Calculated properties

When H3AsO3 (R3c) is calculated with the Bethe-Salpeter equation for an X-ray absorption spectrum (on r²SCAN's bands), the Bethe–Salpeter O 1s photoabsorption cross section at the lowest-energy peak is 2.219 Mb.

When MgCl2·2H2O (C2/m) is calculated with the Bethe-Salpeter equation for an X-ray absorption spectrum (on r²SCAN's bands), the Bethe–Salpeter O 1s photoabsorption cross section at the lowest-energy peak is 0.976 Mb.